Computed values

InSbSiTe4, sheet, on the lattice of InSbGeTe4
functional: DFT-LDA
theoretical VBM–CBM gap: 0.17 eV

rhombohedral Hf4N3 in #166, (0001) biaxial strain, ε = +1.5%
functional: r2SCAN meta-GGA
average DOS within approximately ±0.2 eV of the Fermi level: 0.301 states/eV per atom
strain-induced change in total energy: 8.759 meV/atom
half-trace of the in-plane stress tensor (compression negative): 7.223 GPa